First-principles data

SrRhAs (No. 194); SCAN+rVV10; density of states within about 0.4 eV of the Fermi energy 0.742 states/eV per atom
Sr₂Cu₃O₅ (No. 65), N_O defect (site 2 of 3), 1 in 20; MACE-MPA-0 (machine-learned potential); substitution energy 3.6 eV